Simulation summary

TaSnS2Se2 in Pm, no. 6, nanosheet, 2 layers by PBE+D3(BJ) => density of states within about 0.2 eV of the Fermi level 0.408 states/eV per atom
Na2Au in I4/mcm, no. 140, (101) surface, 4.3 Å film by GGA-PBEsol => density of states within about 0.2 eV of the Fermi level 0.346 states/eV per atom
Fe2CoNi in Cmcm, no. 63, (001) surface, 8.2 Å film by GGA-PBEsol => density of states within about 0.2 eV of the Fermi level 0.958 states/eV per atom, spin polarisation near the Fermi level -65.75 %, largest spin moment on one atom 2.930 μB
TiNbMo2 in Imm2, no. 44, (010) surface, 4.4 Å film by GGA-PBE => density of states within about 0.2 eV of the Fermi level 1.292 states/eV per atom
CsCl-type LiAg in Pm-3m, no. 221, (110) surface, 8.8 Å film by LDA (VWN) (remark: doubtful) => density of states within about 0.2 eV of the Fermi level 0.319 states/eV per atom
CoPtGeSi in Pmc2_1, no. 26, (010) surface, 12.1 Å film by optB88-vdW => density of states within about 0.2 eV of the Fermi level 0.363 states/eV per atom
NiZnSn8 in C222, no. 21, (100) surface, 12.9 Å film by GGA-PBEsol => density of states within about 0.2 eV of the Fermi level 0.501 states/eV per atom
3R-NbSe2 in R3m, no. 160 by PBE+D3(BJ) (remark: doubtful: the k-mesh, or the interpolation on it, may be too coarse) => density of states within about 0.2 eV of the Fermi level 0.865 states/eV per atom
Pd3Ni in C2/c, no. 15, (001) surface, 8.8 Å film by DFT-LDA => density of states within about 0.2 eV of the Fermi level 1.808 states/eV per atom, spin polarisation near the Fermi level -56.55 %, largest spin moment on one atom 0.916 μB
MoGeSi in I4mm, no. 107, (110) surface, 7.0 Å film by DFT-LDA => density of states within about 0.2 eV of the Fermi level 0.747 states/eV per atom
Si2CGe in R3m, no. 160 by GGA-PBEsol => density of states within about 0.2 eV of the Fermi level 0.137 states/eV per atom
Ti2NO in R-3m by GGA-PBEsol => density of states within about 0.2 eV of the Fermi level 0.404 states/eV per atom, mean Fermi velocity 5.362 10⁵ m/s
TaN in P6_3/mmc, no. 194, (10-10) surface, 5.0 Å film by r2SCAN+rVV10 => density of states within about 0.2 eV of the Fermi level 0.490 states/eV per atom
MoReS4 in C2/m, no. 12, nanosheet, 2 layers by PBE+D3(BJ) => density of states within about 0.2 eV of the Fermi level 0.462 states/eV per atom
In, (001)-oriented film, about 9 Å thick, with Au for the outermost In by GGA-PBE (remark: doubtful) => density of states within about 0.2 eV of the Fermi level 0.330 states/eV per atom
TaP4 in P4/mmm, no. 123 by GGA-PBEsol => density of states within about 0.2 eV of the Fermi level 0.397 states/eV per atom